| Compound | Space group | Theory | Remark | E_form [eV/atom] |
|---|---|---|---|---|
| BaSn2Te3 | P-3m1, trigonal | MS-B86bl | - | -0.7 |
| La2Se3S | Imm2 | DFT (r2SCAN) | - | -2.0 |
| CdCu2SiSe4 | I-42m | DFT-PBEsol | - | -0.4 |
| Cd3ZnSTe3 | P3m1, trigonal | PET-OMat-S+D3(BJ) (machine-learned potential) | - | -0.4 |
| ScNbO4 | C2/m, monoclinic | DFT (LDA) | - | -3.5 |
| ZrZnAg2 | I-4m2, tetragonal | WC | doubtful: it includes the strain energy of another functional's geometry | -0.1 |
| Sr4BiTe2Br | I4/mmm, tetragonal | r²SCAN+D4 | - | -1.9 |
| SrB2SiS6 | P1 | MACE-MPA-0 (machine-learned potential) | - | -0.8 |
| Ta3NbNi4Ga4 | P-43m, cubic | hybrid DFT (HSE06) | - | -0.4 |
| Sc2C | Fd-3m, cubic | r²SCAN+SOC | - | -0.6 |
| La2CoSn | R3m | DFT-PBEsol | - | -0.3 |
| Mo4Ir3Pt | Cmm2, orthorhombic | DFT (r2SCAN) | - | -0.4 |